{"compound": "first intermediate in the aqueous cleavage of the B-N bond of B(OH)2-NHBH2 (a cluster model of boron nitride) by acid hydrolysis with H3O⁺", "system": "3 further explicit waters, etchant at 1 mol/L, associative path; at this point: adduct", "method": "B3LYP-D4/C-PCM", "B(central)–N(leaving) bond length [angstrom]": 1.500}
{"compound": "isolated neutral B–Rh atom pair", "system": "lowest electronic state found, head-on collision, vs. center-of-mass energy", "method": "scalar-relativistic PBE0", "remark": "not checked against measurements", "r_min at 1 eV [angstrom]": 1.261, "r_min at 3 eV [angstrom]": 1.219, "r_min at 10 eV [angstrom]": 1.121, "r_min at 30 eV [angstrom]": 0.976, "r_min at 100 eV [angstrom]": 0.781, "r_min at 300 eV [angstrom]": 0.581}
{"compound": "CH2CH2CH2CHCH ring adsorbed on Co/Si-terminated CoSi2(110)", "method": "optB88-vdW//rev-vdW-DF2", "remark": "the same calculation in rev-vdW-DF2 missed its lab check on binding energies", "adsorption free energy in the harmonic approximation at 200 °C and 10 Pa [eV]": -0.10, "adsorption free energy in the harmonic approximation at 300 °C and 10 Pa [eV]": 0.18, "adsorption free energy in the harmonic approximation at 400 °C and 10 Pa [eV]": 0.46}
{"compound": "gaseous Ta(NtBu)(OH)3", "system": "name: (tert-butylimido)trihydroxotantalum", "method": "binary-encounter-Bethe (BEB) theory on Hartree-Fock orbitals with an ωB97M-V threshold", "remark": "not checked against measurements; Hartree-Fock's electronic state may differ from DFT's", "rate coefficient for ionization by electron impact (Maxwell–Boltzmann distribution, k_BT_e = 2 eV) [m³/s]": 5e-16, "rate coefficient for ionization by electron impact (Maxwell–Boltzmann distribution, k_BT_e = 3 eV) [m³/s]": 3.8e-15, "rate coefficient for ionization by electron impact (Maxwell–Boltzmann distribution, k_BT_e = 5 eV) [m³/s]": 2.5e-14, "rate coefficient for ionization by electron impact (Maxwell–Boltzmann distribution, k_BT_e = 10 eV) [m³/s]": 1.4e-13}